Q: What does PBEsol give for a neutral missing S atom (site 2 of 3) in GaInS₃ in P6₁ (30-atom supercell, elemental reference states)?
A: The defect formation energy is 2.00 eV.

Q: What does HSE06 give for a neutral H interstitial in RbScS2O8 in P-3 (36-atom cell, from the pure elements) (remark: doubtful: the cells may differ in a second way, such as a distortion that only some of them made, so their differences needn't come from the stated change)?
A: The defect formation energy is 2.31 eV.

Task: estimate the PBEsol result for a neutral missing As atom in AsLa₂Se in Pmmn (32-atom supercell, elemental reference states).
Answer: defect formation energy 3.86 eV

Q: What does r2SCAN give for a neutral Ni vacancy in LaPd8Ni4 in I4/mmm (26-atom cell, from the pure elements)?
A: The defect formation energy is 0.97 eV.

Task: estimate the r2SCAN result for a neutral missing Pd atom (site 2 of 5) in AgHfPd₁₄ in P4/mmm (32-atom supercell, elemental reference states).
Answer: defect formation energy 1.09 eV

Q: What does HSE06 give for a neutral As-on-Ni antisite (4-fold site) in Y2IrNi3As4 in P-4m2 (30-atom cell, from the pure elements) (remark: doubtful: it includes the strain energy of another functional's geometry)?
A: The defect formation energy is 1.32 eV.

Task: estimate the PBEsol result for a neutral Pd-on-Au antisite defect in Ag₅Au₂Pd in Pbam (32-atom supercell, elemental reference states).
Answer: defect formation energy 0.02 eV

Q: What does r2SCAN+SOC give for a neutral missing Cu atom (next to 10 Cu and 2 Sn) in Cu₇Sn in Fm3̄m (supercell of 32 atoms, under tin-rich conditions) (remark: doubtful: it includes the strain energy of another functional's geometry)?
A: The defect formation energy is 0.76 eV.

Q: What does r2SCAN give for a neutral missing Te atom (next to 2 Hf and 1 Zr) in a sheet of HfS₂Te₂Zr (36-atom supercell, elemental reference states)?
A: The defect formation energy is 2.50 eV.

Task: estimate the SevenNet-l3i5 (machine-learned potential) result for neutral C at an interstitial site in AsCu₃Te₄ in I4̄2m (32-atom supercell, elemental reference states).
Answer: defect formation energy 2.95 eV

Task: estimate the PBEsol result for a neutral Al-on-Ga antisite defect (site 1 of 3) in Al₃Ga₃N₅P in Cm (36-atom supercell, elemental reference states).
Answer: defect formation energy -1.31 eV

Q: What does rev-vdW-DF2 give for a neutral missing Te atom (site 2 of 3) in Mo₂Te₆W in P6̄m2 (36-atom supercell, elemental reference states)?
A: The defect formation energy is 2.79 eV.

Q: What does PBEsol give for a neutral missing P atom (next to 1 Nb and 5 Ta) in NbP₆Ta₄W in Imm2 (36-atom supercell, elemental reference states)?
A: The defect formation energy is 4.60 eV.

Q: What does SevenNet-0 (machine-learned potential) give for a neutral missing Cu atom (site 1 of 3) in Cu₉LaSr₂ in C2/m (36-atom supercell, elemental reference states)?
A: The defect formation energy is 0.67 eV.

Q: What does HSE06 give for a neutral Au-on-Se antisite defect (next to 2 Cr and 1 Se) in AuCrSe₄ in P2/m (24-atom supercell, elemental reference states) (remark: doubtful: it includes the strain energy of another functional's geometry)?
A: The defect formation energy is 1.43 eV.

Task: estimate the r2SCAN result for a neutral Ga-on-Ni antisite defect in GaNiV in P6₃/mmc (36-atom supercell, elemental reference states) (remark: doubtful).
Answer: defect formation energy 0.71 eV

Task: estimate the MS-PBEl result for neutral O at an interstitial site in GeSi₁₂Sn in R3m (56-atom supercell, elemental reference states) (remark: doubtful: it includes the strain energy of another functional's geometry).
Answer: defect formation energy -2.44 eV

Q: What does r2SCAN give for a neutral missing Ca atom (12-fold site) in Ca₄Ir in Pm3̄m (supercell of 40 atoms, under calcium-rich conditions) (remark: doubtful)?
A: The defect formation energy is 0.37 eV.

Q: What does PET-OMat-S (machine-learned potential) give for a neutral missing Mn atom (next to 8 Al and 6 Mn) in Al₄FeMn₃ in P4/mmm (32-atom supercell, elemental reference states) (remark: doubtful: it relaxed to a cell whose proportions differ from the given one's by over 8%)?
A: The defect formation energy is 1.31 eV.

Task: estimate the r2SCAN result for a neutral S-on-Se antisite defect in SSe₃Y₄ in Pm3̄m (32-atom supercell, elemental reference states).
Answer: defect formation energy -0.58 eV

Q: What does PBEsol give for a neutral Ti-on-Zr antisite defect in Fe₄Ti₃Zr in P4/mmm (32-atom supercell, elemental reference states)?
A: The defect formation energy is -0.69 eV.

Q: What does MS0 give for a neutral In vacancy (next to 3 Ag, 12 Cu and 1 In) in AgCu8In3 in Cm (36-atom cell, from the pure elements) (remark: doubtful: it includes the strain energy of another functional's geometry)?
A: The defect formation energy is 1.82 eV.

Task: estimate the MACE-MPA-0 (machine-learned potential) result for a neutral P vacancy in La4NP2Bi in Cmcm (32-atom cell, from the pure elements).
Answer: defect formation energy 3.13 eV

Q: What does LDA give for a neutral missing O atom (site 3 of 4) in silver orthoarsenate in P1̄ (32-atom supercell, elemental reference states) (remark: doubtful: it includes the strain energy of another functional's geometry)?
A: The defect formation energy is 1.88 eV.

Q: What does r2SCAN give for a neutral Hg vacancy (site 3 of 3) in Cd2Hg3STe4 in Cm (30-atom cell, from the pure elements)?
A: The defect formation energy is 1.55 eV.

Q: What does mBEEF give for a neutral missing Mo atom (site 1 of 4) in molybdic oxide in P1 (supercell of 32 atoms, under molybdenum-rich conditions) (remark: doubtful: it includes the strain energy of another functional's geometry)?
A: The defect formation energy is 11.21 eV.

Task: estimate the r2SCAN+SOC result for a neutral missing Nb atom in NbTa₄ in I4/m (supercell of 25 atoms, under niobium-rich conditions) (remark: doubtful: it includes the strain energy of another functional's geometry).
Answer: defect formation energy 3.12 eV

Q: What does PBEsol give for a neutral Sb-on-In antisite defect in a sheet of InSbSe₃ (35-atom supercell, elemental reference states)?
A: The defect formation energy is 0.61 eV.

Task: estimate the PET-OMat-S (machine-learned potential) result for a neutral Ta vacancy (site 2 of 3) in Ta5WC6 in C2/m (36-atom cell, from the pure elements).
Answer: defect formation energy 3.01 eV

Task: estimate the LDA result for a neutral Zr-on-Au antisite defect in AuInSnZr in Pmmm (32-atom supercell, elemental reference states) (remark: doubtful: it includes the strain energy of another functional's geometry).
Answer: defect formation energy 0.37 eV

Task: estimate the r2SCAN result for a neutral missing Fe atom in BaFeSi₃ in I4mm (25-atom supercell, elemental reference states).
Answer: defect formation energy -1.36 eV

Q: What does HSE06 give for a neutral missing Al atom in AlCu₃Sc₂ in P6₃/mmc (36-atom supercell, elemental reference states) (remark: doubtful: it includes the strain energy of another functional's geometry)?
A: The defect formation energy is 2.61 eV.